{"compound": "CuAlSnSe4", "space_group": "I-4", "system": "Mg at the Cu position, at the allowed chemical potentials that minimize its formation energy", "method": "r2SCAN+rVV10 with HSE06 band edges", "energy of formation for net charge +1 with the electron chemical potential at the VBM [eV]": -0.34, "energy of formation for net charge -1 with the electron chemical potential at the VBM [eV]": 2.43}